First-principles data

crystal & space group & system & functional & remark & hafnium-177 hyperfine interaction tensor eigenvalue closest to zero [MHz] & ¹⁷⁷Hf principal hyperfine coupling constant (middle by magnitude) [MHz] & ¹⁷⁷Hf HFC principal value Aii (greatest in magnitude) [MHz] \\
\hline
m-hafnium(IV) oxide & - & O vacancy next to a Nb-for-Hf substitution, charge 0, spin 1/2, on the O site with 4 Hf at a mean 2.20 Å, about C1 symmetry, nucleus: Hf with 7 O at 2.04 to 2.24 Å, 3.56 Å from the atom with the most spin & HSE & hardly checked against measurements for such a metal; the isotropic part lacks core polarization & 8.49 & 9.13 & 9.95 \\
HfSiO4 & I41/amd & B on Si's site next to P on Si's site, charge +1, spin 1/2, about Cs symmetry, nucleus: Hf with 8 O at 2.07 to 2.34 Å, 3.91 Å from the atom with the most spin & HSE & the isotropic part lacks core polarization & -2.35 & -3.01 & -3.09 \\